Simulation summary

Crystal  Space group  System  Functional  Remark  Result
Sr7In3O2  No. 10  Bi_In (next to 2 In and 10 Sr), on 1 of 6 sublattice sites  vdW-DF  -  density of states N(E) averaged over approximately E_F ± 0.4 eV 0.423 states/eV per atom
ZrSnS2Te2  No. 156  Ga_Sn (next to 6 S), on 1 of 8 sublattice sites  MS-PBEl  -  density of states N(E) averaged over approximately E_F ± 0.4 eV 0.311 states/eV per atom
Sc2TiGa9  P4/mmm  -  BEEF-vdW  -  density of states N(E) averaged over approximately E_F ± 0.4 eV 0.411 states/eV per atom
IrGe2  No. 12  -  SCAN+rVV10  doubtful  density of states N(E) averaged over approximately E_F ± 0.4 eV 0.324 states/eV per atom
Ca3Pt6PdB2  No. 12  -  HSE06  -  density of states N(E) averaged over approximately E_F ± 0.4 eV 0.187 states/eV per atom
CoIrRu16  No. 12  -  r2SCAN  -  density of states N(E) averaged over approximately E_F ± 0.4 eV 1.045 states/eV per atom; formation energy referenced to the I4/mmm phases of IrRu8 and CoRu8 1.831 meV per atom
Ca2TaPt3Ge4  No. 21  Al_Ge (site 3 of 3), on 1 of 12 sublattice sites  r2SCAN+SOC  -  density of states N(E) averaged over approximately E_F ± 0.4 eV 0.412 states/eV per atom
Nb2Zn3Ga  No. 166  -  r2SCAN+SOC  -  density of states N(E) averaged over approximately E_F ± 0.4 eV 0.407 states/eV per atom
YAu4Zn3  No. 166  Zr_Y, on 1 of 4 sublattice sites  r2SCAN  -  density of states N(E) averaged over approximately E_F ± 0.4 eV 0.357 states/eV per atom
ZrPtPdIn  F-43m  neutral Pt-on-In antisite, 32-atom cell  r2SCAN+SOC  -  density of states N(E) averaged over approximately E_F ± 0.4 eV 0.540 states/eV per atom
Hf3Zr3TaN8  No. 166  neutral Ta_Zr, periodic cell with 30 atoms  PBEsol  -  density of states N(E) averaged over approximately E_F ± 0.4 eV 0.307 states/eV per atom
HfTa2Nb3C6  No. 156  P_C (site 5 of 6), on 1 of 24 sublattice sites  HSE06  -  density of states N(E) averaged over approximately E_F ± 0.4 eV 0.241 states/eV per atom
Ga7AlN6P2  P3m1  -  optB88-vdW  -  density of states N(E) averaged over approximately E_F ± 0.4 eV 0.053 states/eV per atom
Pt7Cu  No. 225  Fe_Pt (next to 12 Pt), on 1 of 28 sublattice sites  HSE06  -  density of states N(E) averaged over approximately E_F ± 0.4 eV 0.666 states/eV per atom; spin polarization P close to the Fermi level -6.37 %; highest spin moment of any atom 3.789 μ_B
MgCu3Zn2  No. 194  -  r2SCAN+D4  -  density of states N(E) averaged over approximately E_F ± 0.4 eV 0.233 states/eV per atom
La2MnRh4Ge3  P-4m2  neutral C interstitial, 30-atom cell  r2SCAN  not the ground state  density of states N(E) averaged over approximately E_F ± 0.4 eV 0.554 states/eV per atom; spin polarization P close to the Fermi level 0.30 %; total magnetization of the cell 10.23 μ_B; highest spin moment of any atom 3.929 μ_B